Formula  Case  Method  Remark  log10(θ) at adsorption-desorption equilibrium for the intact molecule, 250 °C, reactions ignored
a-SiO₂ with an OH site density of 4.1 sites/nm²  (diisopropylamino)silane adsorbed, 1.45 nm² supercell, gas pressure 10 Pa  transition-state theory on rev-vdW-DF2//r²SCAN+rVV10  not checked against measurements; one patch of a glass that a learned potential made; the reference surface relaxed to a lower form; the slab has a lower form  -5.7
bare tungsten(110)  bis(tert-butylimido)bis(dimethylamido)molybdenum adsorbed on a full inhibitor layer of bis(dimethylamino)dimethylsilane (bound by SiMe2(NMe2)2 → SiC4H12N* + C2H6N*; 1.3 per nm²), less one molecule per cell,, 1.48 nm² supercell, gas pressure 10 Pa  transition-state theory on r²SCAN+rVV10  not checked against measurements; with estimated vibrations  -5.9
bare Mo(110)  tetrakis(dimethylamido)hafnium adsorbed on a full inhibitor layer of pyridine (bound by pyridine → C5H4N* + ½ H2; 4.6 per nm²), less one molecule per cell,, 1.54 nm² cell, gas at 10 Pa  transition-state theory on r²SCAN+rVV10  not checked against measurements; with estimated vibrations  -9.1
bare cobalt(0001)  HfCl4 adsorbed on a full inhibitor layer of 3-hexyne (bound by hexyne → C6H9* + ½ H2; 3.4 per nm²), less one molecule per cell,, 1.47 nm² supercell, gas pressure 10 Pa  transition-state theory on r²SCAN+rVV10  not checked against measurements; with estimated vibrations  -7.1
clean (100)-oriented TiN surface  (1-ethyl-1,4-cyclohexadiene)(ethylbenzene)ruthenium adsorbed on a full inhibitor layer of trimethoxy(propyl)silane (bound by Si(nPr)(OMe)3 → SiC5H13O2* + CH3O*; 1.7 per nm²), less one molecule per cell,, 1.78 nm² supercell, gas pressure 10 Pa  transition-state theory on rev-vdW-DF2//r²SCAN+rVV10  not checked against measurements; with estimated vibrations  -7.0
bare ruthenium(0001)  bis(cyclopentadienyl)ruthenium adsorbed on a full inhibitor layer of acetic acid (bound by AcOH → C2H3O2* + ½ H2; 7.6 per nm²), 1.57 nm² supercell, gas pressure 10 Pa  transition-state theory on rev-vdW-DF2//r²SCAN+rVV10  not checked against measurements; with estimated vibrations  -10.2
a-Si₃N₄ slab terminated by NH₂ (4.3 nm⁻²) and NH (4.3 nm⁻²)  HfCl4 adsorbed on a full inhibitor layer of trichloro(propyl)silane (bound by Si(nPr)Cl3 + H* → SiC3H7Cl2* + HCl; 2.6 per nm²), 1.16 nm² supercell, gas pressure 10 Pa  transition-state theory on optB88-vdW//r²SCAN+rVV10  not checked against measurements; one patch of a glass that a learned potential made; the slab has a lower form; with estimated vibrations  -6.9
bare copper(111)  dicarbonyl(cyclopentadienyl)(ethyl)ruthenium adsorbed, 0.88 nm² supercell, gas pressure 10 Pa  transition-state theory on rev-vdW-DF2//r²SCAN+rVV10  this method missed its lab check on desorption  -7.7
a-Al₂O₃ with an OH site density of 7.2 sites/nm²  Mo(C6H6)2 adsorbed on a full inhibitor layer of aniline (bound by aniline + OH* → C6H6N* + H2O; 4.5 per nm²), 1.11 nm² supercell, gas pressure 10 Pa  transition-state theory on r²SCAN+rVV10  not checked against measurements; a structure isn't fully relaxed; one patch of a glass that a learned potential made; the slab has a lower form; with estimated vibrations  -7.7
Cu₂O(100) with 5.6 bridging OH/nm² (model of native copper oxide)  bis(cyclopentadienyl)cobalt adsorbed, 1.43 nm² supercell, gas pressure 10 Pa  transition-state theory on r²SCAN+rVV10  not checked against measurements  -6.1
a-HfO₂ with an OH site density of 6.7 sites/nm²  methoxo(methyl)bis(methylcyclopentadienyl)hafnium adsorbed on a full inhibitor layer of (dimethylamino)trimethylsilane (bound by SiMe3(NMe2) + H* → SiC3H9* + C2H7N; 2.5 per nm²), 1.19 nm² supercell, gas pressure 10 Pa  transition-state theory on optB88-vdW//r²SCAN+rVV10  not checked against measurements; one patch of a glass that a learned potential made; with estimated vibrations  -5.3